Within Stillinger-Weber (force field), trigonal ordered ZnSe$_{0.5}$Te$_{0.5}$ (P3m1, trigonal) is found to have a lowest optical phonon at the zone centre (negative if imaginary) of 25.03 cm⁻¹.
Within GGA-PBEsol, tetragonal LaRhGa$_{4}$Si$_{2}$ (P4/mmm, tetragonal) is found to have a lowest optical phonon at the zone centre (negative if imaginary) of 64.12 cm⁻¹.
anti-CdCl2-type Cs$_{2}$O (R$\bar{3}$m, rhombohedral) was studied in GGA-PBEsol, where its lowest optical phonon at the zone centre (negative if imaginary) equals 51.21 cm⁻¹, its mean electronic relative permittivity equals 4.667 and its long-wavelength refractive index (mean over directions) equals 2.160.
Within MACE-MPA-0 (machine-learned potential), orthorhombic BaAuAl (Pnma, orthorhombic) is found to have a lowest optical phonon at the zone centre (negative if imaginary) of 34.19 cm⁻¹.